| compound | space group | case | functional | remark | result |
|---|---|---|---|---|---|
| tetragonal MnCu4Al5 | P4/mmm | - | GAM | - | electron spin polarization in an energy window around EF -19.61 %; maximum local spin moment 2.565 Bohr magnetons |
| trigonal HfZr2S2Se4 | P3m1 | - | HSE06+D3(BJ) | - | calculated lowest direct bandgap 1.758 eV |
| tetragonal InFeIr2 | P4/mmm | P4/mmm ordered phase, 33% dissimilar pairs | r²SCAN-L | doubtful: it includes the strain energy of another functional's geometry | total energy with respect to the Fm-3m-ordered phase -13.02 meV/atom |
| monoclinic Pd3Co2In2 | C2/m | - | DFT (LDA) | - | net spin moment 0.43 μB/atom |